DFT results

1. Ti4C2GeSn (P-6m2, #187), indium-on-tin substitution, 1 out of 4: r2SCAN density of states within about 0.4 eV of the Fermi level 0.406 states/eV per atom
2. Heusler Co2MnGa, cadmium-on-manganese substitution, 1 out of 8: r2SCAN density of states within about 0.4 eV of the Fermi level 0.797 states/eV per atom, spin polarisation near the Fermi level -8.30 %, largest spin moment on one atom 3.138 μB
3. TiTa3Mo4 (P4/mmm, #123), neutral molybdenum-on-titanium antisite, 32-atom supercell: r2SCAN+SOC density of states within about 0.4 eV of the Fermi level 0.884 states/eV per atom
4. TaSi2 (P3_212, #153), platinum-on-silicon substitution, 1 out of 18: r2SCAN+D3(BJ) density of states within about 0.4 eV of the Fermi level 0.290 states/eV per atom
5. Ca2BiSb (R3m, #160), neutral calcium vacancy (site 2 of 2), 32-atom supercell: optB88-vdW density of states within about 0.4 eV of the Fermi level 0.268 states/eV per atom
6. WTi2Si2C5 (R3m, #160), germanium-on-carbon substitution (site 3 of 5), 1 out of 20: PBEsol density of states within about 0.4 eV of the Fermi level 0.333 states/eV per atom
7. ScPt5P (P4/mmm, #123), neutral phosphorus vacancy, 28-atom supercell: r2SCAN-L density of states within about 0.4 eV of the Fermi level 0.475 states/eV per atom
8. WFe4Zn (F-43m, #216): BLYP density of states within about 0.4 eV of the Fermi level 0.939 states/eV per atom, spin polarisation near the Fermi level -9.90 %, largest spin moment on one atom 1.687 μB
9. Ge2BiInTe5 (P3m1, #156), gallium-on-indium substitution, 1 out of 4: rVV10 density of states within about 0.4 eV of the Fermi level 0.330 states/eV per atom
10. CaPt3Cu2 (P6/mmm, #191), neutral copper vacancy, 36-atom supercell: HSE06 density of states within about 0.4 eV of the Fermi level 0.333 states/eV per atom
11. Ba2SrZn (P4/mmm, #123): r2SCAN+SOC density of states within about 0.4 eV of the Fermi level 1.042 states/eV per atom
12. Zr4P3S (R-3m, #166): OFR2 density of states within about 0.4 eV of the Fermi level 0.463 states/eV per atom
13. Cs2IrClBr5 (I4mm, #107): r2SCAN density of states within about 0.4 eV of the Fermi level 0.575 states/eV per atom, spin polarisation near the Fermi level -53.85 %, largest spin moment on one atom 0.608 μB
14. Ca3FeN3 (P6_3/m, #176), neutral native calcium interstitial, 28-atom supercell: r2SCAN density of states within about 0.4 eV of the Fermi level 0.131 states/eV per atom, net spin moment of the cell 0.000 μB, largest spin moment on one atom 2.962 μB
15. ZrGaAl2 (P4/mmm, #123), neutral native zirconium interstitial, 32-atom supercell: r2SCAN density of states within about 0.4 eV of the Fermi level 0.418 states/eV per atom
16. Si4GeSn3 (P3m1, #156), indium-on-tin substitution (site 1 of 3), 16.7% In doping: PBEsol density of states within about 0.4 eV of the Fermi level 0.153 states/eV per atom
17. La2Pt3AgGe4 (P-4m2), neutral Ge-on-Pt antisite (5-fold site), 30-atom cell: r2SCAN+SOC density of states within about 0.4 eV of the Fermi level 0.400 states/eV per atom
18. MnPd9Au2 (P4/mmm, #123): HSE06 density of states within about 0.4 eV of the Fermi level 0.513 states/eV per atom, largest spin moment on one atom 4.454 μB
19. Ca2MgPt4Al3 (P-4m2, #115), neutral calcium vacancy, 40-atom supercell: r2SCAN density of states within about 0.4 eV of the Fermi level 0.364 states/eV per atom
20. Ti2W2Co2NiPt (Cmmm): r2SCAN density of states within about 0.4 eV of the Fermi level 0.893 states/eV per atom, energy of mixing from TiWCoPt and TiWCoNi in the Pmmm structure -0.297 meV/atom
21. Ag5In3 (P3m1, #156): HSE06 density of states within about 0.4 eV of the Fermi level 0.288 states/eV per atom
22. trigonal BaSi2 (P-3m1), neutral K interstitial, 54-atom cell: r2SCAN+rVV10 (remark: doubtful: the cells may differ in a second way, such as a distortion that only some of them made, so their differences needn't come from the stated change) density of states within about 0.4 eV of the Fermi level 0.304 states/eV per atom
23. W2NiCuAl4 (Pmmm, #47): HISS+SOC density of states within about 0.4 eV of the Fermi level 0.324 states/eV per atom
24. LaRu2Ga2 (I4/mmm, #139), palladium-on-ruthenium substitution, 1 out of 10: r2SCAN+D3(BJ)-ATM density of states within about 0.4 eV of the Fermi level 0.608 states/eV per atom
25. Sc2Au3In (P-3m1): mBEEF density of states within about 0.4 eV of the Fermi level 0.466 states/eV per atom
26. PtTe2 (P-3m1, #164), silver-on-platinum substitution, 1 out of 9: MVS density of states within about 0.4 eV of the Fermi level 0.323 states/eV per atom
27. SrLaNiO4 (I4mm, #107), cobalt-on-nickel substitution, 1 out of 5: PBEsol density of states within about 0.4 eV of the Fermi level 0.332 states/eV per atom, spin polarisation near the Fermi level -6.50 %, net spin moment of the cell 0.183 μB, largest spin moment on one atom 0.139 μB
28. TaPt9Ga2 (P4/mmm, #123), cadmium-on-gallium substitution, 1 out of 8: SG4 density of states within about 0.4 eV of the Fermi level 0.446 states/eV per atom
29. Sb4SeTe5 (Imm2, #44): SCAN (remark: doubtful: the cells may differ in a second way, such as a distortion that only some of them made, so their differences needn't come from the stated change) density of states within about 0.4 eV of the Fermi level 0.566 states/eV per atom
30. NaCl-type GaTe, aluminum-on-gallium substitution, 1 out of 27: r2SCAN (remark: doubtful) density of states within about 0.4 eV of the Fermi level 0.445 states/eV per atom
31. Ni6ZnSn (P-6m2), Ag substituting for Ni (site 2 of 2), 1 in 18: LDA density of states within about 0.4 eV of the Fermi level 1.200 states/eV per atom, largest spin moment on one atom 0.100 μB
32. Sn3Ge7 (Imm2, #44), neutral germanium vacancy (site 3 of 7), 30-atom supercell: LDA density of states within about 0.4 eV of the Fermi level 0.236 states/eV per atom